DFT results

the magnesium cadmium zinc arsenide MgCdZnAs<sub>2</sub> (I4<sub>1</sub>/acd, #142) was studied in r2SCAN+rVV10, where its largest principal value of the r2SCAN BTE lattice thermal conductivity tensor at 300 K equals 0.88 W m⁻¹ K⁻¹.
Co<sub>4</sub>Sn<sub>6</sub>Te<sub>3</sub>S<sub>3</sub> (R3, #146) was studied in r2SCAN, where its largest principal value of the r2SCAN BTE lattice thermal conductivity tensor at 300 K equals 2.87 W m⁻¹ K⁻¹.
CuAu-ordered InGaP<sub>2</sub> (temperature: 300) was studied in r2SCAN, where its largest principal value of the r2SCAN BTE lattice thermal conductivity tensor at 300 K equals 62.71 W m⁻¹ K⁻¹, its r2SCAN-BTE orientationally averaged lattice thermal conductivity at 300 K in the isotopically pure limit equals 61.36 W m⁻¹ K⁻¹, its four-phonon contribution to the total scattering rate of heat-carrying phonons at 300 K (BTE, r2SCAN) equals 24.8 %, its phonon mean free path at which the normalized cumulative κ<sub>L</sub> reaches 0.5 (BTE with r2SCAN, T = 300 K) equals 484.8 nm, its BTE-calculated LTC along the a axis at 300 K using r2SCAN equals 62.71 W m⁻¹ K⁻¹ and its BTE-calculated b-direction phonon thermal conductivity κ<sub>ph</sub> at 300 K in r2SCAN equals 62.71 W m⁻¹ K⁻¹.
Within r2SCAN+rVV10, Ag<sub>2</sub>CdSiTe<sub>4</sub> (I-42m, #121) (temperature: 300) is found to have a largest principal value of the r2SCAN BTE lattice thermal conductivity tensor at 300 K of 0.86 W m⁻¹ K⁻¹, a r2SCAN-BTE orientationally averaged lattice thermal conductivity at 300 K in the isotopically pure limit of 0.79 W m⁻¹ K⁻¹, a four-phonon contribution to the total scattering rate of heat-carrying phonons at 300 K (BTE, r2SCAN) of 28.3 %, a phonon mean free path at which the normalized cumulative κ<sub>L</sub> reaches 0.5 (BTE with r2SCAN, T = 300 K) of 17.6 nm, a BTE-calculated LTC along the a axis at 300 K using r2SCAN of 0.86 W m⁻¹ K⁻¹ and a BTE-calculated b-direction phonon thermal conductivity κ<sub>ph</sub> at 300 K in r2SCAN of 0.86 W m⁻¹ K⁻¹.
LiGa3SnP4 (R3m) was studied in r2SCAN+rVV10, where its largest principal value of the r2SCAN BTE lattice thermal conductivity tensor at 300 K equals 21.89 W m⁻¹ K⁻¹.
Within r2SCAN, the zirconium tin oxide ZrSnO<sub>4</sub> (Pmmm, #47) (temperature: 300) is found to have a largest principal value of the r2SCAN BTE lattice thermal conductivity tensor at 300 K of 30.21 W m⁻¹ K⁻¹, a r2SCAN-BTE orientationally averaged lattice thermal conductivity at 300 K in the isotopically pure limit of 24.25 W m⁻¹ K⁻¹, a four-phonon contribution to the total scattering rate of heat-carrying phonons at 300 K (BTE, r2SCAN) of 5.5 %, a phonon mean free path at which the normalized cumulative κ<sub>L</sub> reaches 0.5 (BTE with r2SCAN, T = 300 K) of 46.4 nm, a BTE-calculated LTC along the a axis at 300 K using r2SCAN of 20.62 W m⁻¹ K⁻¹ and a BTE-calculated b-direction phonon thermal conductivity κ<sub>ph</sub> at 300 K in r2SCAN of 20.07 W m⁻¹ K⁻¹.
the sodium tantalum selenide NaTaSe<sub>2</sub> (P6<sub>3</sub>/mmc, #194) (temperature: 300) was studied in r2SCAN, where its largest principal value of the r2SCAN BTE lattice thermal conductivity tensor at 300 K equals 10.95 W m⁻¹ K⁻¹, its r2SCAN-BTE orientationally averaged lattice thermal conductivity at 300 K in the isotopically pure limit equals 8.59 W m⁻¹ K⁻¹, its four-phonon contribution to the total scattering rate of heat-carrying phonons at 300 K (BTE, r2SCAN) equals 6.3 %, its phonon mean free path at which the normalized cumulative κ<sub>L</sub> reaches 0.5 (BTE with r2SCAN, T = 300 K) equals 32.7 nm, its BTE-calculated LTC along the a axis at 300 K using r2SCAN equals 10.95 W m⁻¹ K⁻¹ and its BTE-calculated b-direction phonon thermal conductivity κ<sub>ph</sub> at 300 K in r2SCAN equals 10.95 W m⁻¹ K⁻¹.
Within r2SCAN, the barium samarium palladium oxide BaSm<sub>2</sub>PdO<sub>5</sub> (P4/mbm, #127) is found to have a largest principal value of the r2SCAN BTE lattice thermal conductivity tensor at 300 K of 3.65 W m⁻¹ K⁻¹.